DFT results

Crystal; Case; Theory; Remark; Energy of the heaped or upright form less the flat-lying form [eV]
6-atom Cu cluster on the Cu(111) surface; non-reacted adsorption configuration; PBEsol; the same calculation in r2SCAN+rVV10 missed its lab check; 0.40
Cu cluster with 3 atoms on Ir(111); non-reacted adsorption configuration; PBEsol; the same calculation in r2SCAN+rVV10 missed its lab check; 1.48
a 6-atom Pt cluster on bare cubic TaN(100), distorted; unreacted with the surface; PBEsol; "the same calculation in r2SCAN+rVV10 missed its lab check; the thin slab's layers came apart, and that gain counts as binding; a soft, vacancy-free slab, unlike the real crystal"; 1.52
W_2 on Si(111):CH3, one CH3 per outermost Si atom; non-reacted adsorption configuration; HSE06+D3(BJ)//r²SCAN+rVV10; the same calculation in r2SCAN+rVV10 missed its lab check; -0.02
a 4-atom Cu cluster on Ag(111); unreacted with the surface; r²SCAN+rVV10; this method missed its lab check; 0.46
Bi_6 on 2D hexagonal BN (monolayer); non-reacted adsorption configuration; HSE06+D3(BJ)//r²SCAN+rVV10; "the same calculation in r2SCAN+rVV10 missed its lab check; the flat form may be barely stable, or a saddle"; -2.14
a 6-atom Cu cluster on bare RuAl(110); unreacted with the surface; r²SCAN+rVV10; "this method missed its lab check; the program warned about an electronic state; the slab's magnetism may be an artefact"; 0.74
Al cluster with 5 atoms on Mo(110); non-reacted adsorption configuration; r²SCAN+rVV10; this method missed its lab check; 0.95
a 6-atom Al cluster on Ta(110); unreacted with the surface; r²SCAN+rVV10; this method missed its lab check; 0.33
Ru_5 supported on bare W2N(001) with the tetragonal β-Mo2N structure; non-reacted adsorption configuration; RPBE; "the same calculation in r2SCAN+rVV10 missed its lab check; a larger cell may hold a lower, longer shape; rests on an intact structure that is metastable against reacting with the surface; the surface is metastable, as it has a lower form"; 0.49
Ta_4/1T-HfS2 (monolayer); non-reacted adsorption configuration; HSE06+D3(BJ)//r²SCAN+rVV10; "the same calculation in r2SCAN+rVV10 missed its lab check; rests on an intact structure that is metastable against reacting with the surface; the program warned about an electronic state; the flat form isn't level"; -0.15
a 6-atom Rh cluster on Pt(111); unreacted with the surface; r²SCAN+rVV10; "this method missed its lab check; includes a change of the slab's own moment; its magnetic state differs between methods"; 0.75
Au cluster with 3 atoms on W(110); non-reacted adsorption configuration; RPBE; the same calculation in r2SCAN+rVV10 missed its lab check; 0.81
a 3-atom Ir cluster on Rh(111); unreacted with the surface; PBEsol; the same calculation in r2SCAN+rVV10 missed its lab check; 1.30
a 3-atom Ru cluster on monolayer WS2; unreacted with the surface; PBEsol; the same calculation in r2SCAN+rVV10 missed its lab check; 0.78
Ir_5/ML-MoSe2 (ML = monolayer); non-reacted adsorption configuration; rev-vdW-DF2; the same calculation in r2SCAN+rVV10 missed its lab check; -1.56
Mn_3/AlN(10-10) (clean surface); non-reacted adsorption configuration; r²SCAN+rVV10; "this method missed its lab check; the heaped form may be barely stable, or a saddle; the flat form isn't level"; 0.17
Ru_5 cluster supported on bare rutile TiO2(110); non-reacted adsorption configuration; PBEsol; "the same calculation in r2SCAN+rVV10 missed its lab check; depends on the slab's thickness"; -1.70
Mo_5/TiN(100) (clean surface); non-reacted adsorption configuration; RPBE; the same calculation in r2SCAN+rVV10 missed its lab check; -0.54
Cu_5/TaC(100) (clean surface); non-reacted adsorption configuration; RPBE; the same calculation in r2SCAN+rVV10 missed its lab check; -0.17
Ag_5 on hydroxylated α-Al2O3(0001) (15.3 bridging OH nm⁻²); non-reacted adsorption configuration; rev-vdW-DF2; "the same calculation in r2SCAN+rVV10 missed its lab check; the flat form isn't level"; -0.23
a 3-atom Pt cluster on bare GaN(10-10); unreacted with the surface; r²SCAN+rVV10; this method missed its lab check; 0.75
Rh_5/ML-MoTe2 (ML = monolayer); non-reacted adsorption configuration; PBEsol; "the same calculation in r2SCAN+rVV10 missed its lab check; the flat form isn't level"; -0.55
a 4-atom W cluster on a free monolayer of MoS2, with one top S in 16 missing; unreacted with the surface; r²SCAN+rVV10; "this method missed its lab check; rests on an intact structure that is metastable against reacting with the surface; the flat form isn't level"; -0.69
Cu_4/SiO2(101) (α-cristobalite, 4.9 Si-CH3 nm⁻²); non-reacted adsorption configuration; HSE06+D3(BJ)//r²SCAN+rVV10; "the same calculation in r2SCAN+rVV10 missed its lab check; the flat form isn't level"; -0.22
a 4-atom W cluster on Al(111); unreacted with the surface; RPBE; "the same calculation in r2SCAN+rVV10 missed its lab check; rests on an intact structure that is metastable against reacting with the surface"; 0.68
Au_4/TiC(100) (clean surface); non-reacted adsorption configuration; PBEsol; the same calculation in r2SCAN+rVV10 missed its lab check; -0.43
Ta_6 cluster on the clean m-HfO2(-111) surface; non-reacted adsorption configuration; r²SCAN+rVV10; "this method missed its lab check; the program warned about an electronic state; the flat form isn't level"; -1.37
3-atom Au cluster on bare β-Mo2N(001); non-reacted adsorption configuration; r²SCAN+rVV10; "this method missed its lab check; the slab's magnetism may be an artefact; the flat form isn't level"; 3.23
a 3-atom In cluster on monolayer WSe2; unreacted with the surface; r²SCAN+rVV10; this method missed its lab check; 0.30
a 6-atom Ru cluster on Ti(0001); unreacted with the surface; RPBE; "the same calculation in r2SCAN+rVV10 missed its lab check; the slab's magnetism may be an artefact"; 8.08
3-atom Pt cluster on bare β-Si3N4(0001); non-reacted adsorption configuration; rev-vdW-DF2; "the same calculation in r2SCAN+rVV10 missed its lab check; a much lower form may have been missed; the surface is metastable, as it has a lower form"; 3.46